{"compound": "NaLiCe2S4", "space_group": "Imma", "method": "r²SCAN", "computed smallest direct gap [eV]": 0.49}
{"compound": "RbPuP₂S₇", "space_group": "P2₁/c, monoclinic", "method": "r²SCAN", "mh* (∥ c) [mₑ]": 30}
{"compound": "Zr₂MnZn₆", "space_group": "P3̄m1, trigonal", "method": "r²SCAN", "electronic DOS at the Fermi energy [per eV per atom]": 0.52}
{"compound": "Rb₂SrHgCl₆", "space_group": "P2₁/c, monoclinic", "method": "r²SCAN+rVV10", "magnitude of CQ(Sr) [MHz]": 4.47, "highest pure quadrupole resonance frequency of strontium [MHz]": 0.713}
{"compound": "Pd₃VSe₄", "space_group": "P4̄3m, cubic", "method": "r²SCAN", "average spin moment per V atom including induced moments [Bohr magnetons]": 0.86}
{"compound": "Sb₁₁S₁₈", "space_group": "P1, triclinic", "method": "r²SCAN+rVV10", "average volume per atom [Å^3/atom]": 25.4}
{"compound": "TaVAl2", "space_group": "I4/mmm", "method": "r²SCAN", "ε″ (interband, 3 eV)": 15, "ε″ (interband, 5 eV)": 10}
{"compound": "Mg₆Sn₂N", "space_group": "Fm3̄m, cubic", "method": "r²SCAN", "average QTAIM charge of Mg [e]": 1.49, "average QTAIM charge of Sn [e]": -3.17, "average QTAIM charge of N [e]": -2.57}
{"compound": "CaMg2In5", "space_group": "I4/mmm", "method": "r²SCAN", "ε″ (interband, 3 eV)": 6.4, "ε″ (interband, 5 eV)": 2.4}
{"compound": "Y3NiSn3", "space_group": "C2/m", "method": "r²SCAN", "number of 5p electrons per tin atom in filled states": 3.0, "mean energy of the filled tin 5p states measured from the Fermi level [eV]": -2.52}
{"compound": "Ba₂ZnTeSe₅", "space_group": "Cmc2₁, orthorhombic", "method": "r²SCAN+rVV10 shifted to the HSE06 gap", "refractive index extrapolated to infinite wavelength": 3.17, "optical dielectric constant": 10.1, "optical constant n at 589 nm": 4.21, "optical anisotropy Δn in the long-wavelength limit": 0.407, "double refraction for 589 nm light": 1.622, "lowest photon energy with direct absorption coefficient α_dir ≥ 1 μm⁻¹ [eV]": 1.36}
{"compound": "Ba₂Ga₄Al", "space_group": "P2₁/m, monoclinic", "method": "r²SCAN", "E_f [eV atom⁻¹]": -0.41}
{"compound": "TaAu₃Zn₂", "space_group": "P4/mmm, tetragonal", "method": "r²SCAN", "minimum gold–zinc bond distance d_min [Å]": 2.75, "minimum tantalum–gold bond distance d_min [Å]": 2.87}
{"compound": "ordered Cd₀.₇₅Zn₀.₂₅Te", "space_group": "I4̄2m, tetragonal", "method": "r²SCAN+rVV10", "hole effective mass mh* in the (001) plane [mₑ]": 0.57, "mh* (∥ c) [mₑ]": 0.55}
{"compound": "Mg₅Ag₄Au", "space_group": "P4/mmm, tetragonal", "method": "r²SCAN", "average volume per atom [Å^3/atom]": 17.9}
{"compound": "CoSnSb", "space_group": "Pmn2₁, orthorhombic", "method": "r²SCAN", "electronic DOS at the Fermi energy [per eV per atom]": 0.46}
{"compound": "Sr₃MgGe₂O₈", "space_group": "P3̄m1, trigonal", "method": "r²SCAN", "average QTAIM charge of Sr [e]": 1.64, "average QTAIM charge of Mg [e]": 1.77, "average QTAIM charge of Ge [e]": 2.41, "average QTAIM charge of O [e]": -1.44}
{"compound": "NbS2", "space_group": "R-3m", "method": "r²SCAN+rVV10", "average QTAIM charge of Nb [e]": 1.83, "average QTAIM charge of S [e]": -0.91}
{"compound": "Pb₈MnFe₂F₂₄", "space_group": "P2₁/c, monoclinic", "method": "r²SCAN+U", "Mn spin moment magnitude (with SOC) [Bohr magnetons]": 4.18, "Fe spin moment magnitude (with SOC) [Bohr magnetons]": 4.06, "total spin magnetization with SOC [μB per formula unit]": 5.00}
{"compound": "VRh4Zn2Ge", "space_group": "P4/mmm", "method": "r²SCAN", "number of 3d electrons per vanadium atom in filled states": 3.7, "mean energy of the filled vanadium 3d states measured from the Fermi level [eV]": -2.32, "number of 4d electrons per rhodium atom in filled states": 8.5, "mean energy of the filled rhodium 4d states measured from the Fermi level [eV]": -3.12, "number of 3d electrons per zinc atom in filled states": 10, "mean energy of the filled zinc 3d states measured from the Fermi level [eV]": -7.58}
{"compound": "MgP₈N₁₄", "space_group": "Cmcm, orthorhombic", "method": "r²SCAN", "mh* (∥ b) [mₑ]": 1.3, "m*h,a [mₑ]": 4.3}
{"compound": "YSc₂In", "space_group": "Immm, orthorhombic", "method": "r²SCAN", "average atomic basin volume of yttrium from Bader analysis [Å³]": 20.2, "average atomic basin volume of scandium from Bader analysis [Å³]": 19.2, "average atomic basin volume of indium from Bader analysis [Å³]": 39.4}
{"compound": "Ni2B", "space_group": "Fm-3m", "method": "r²SCAN", "absorption cross section per unit volume of a small sphere in water from 400 to 700 nm [μm²/μm³]": 18, "absorption cross section per unit volume of a small sphere in water from 700 to 1350 nm [μm²/μm³]": 5.2}
{"compound": "Ta₆Mo", "space_group": "R3̄m, rhombohedral", "method": "r²SCAN", "hyperbolic spectral bandwidth Δ(ħω) [eV]": 0.00, "mean imaginary part of the interband dielectric function from 800 to 2500 nm": 27}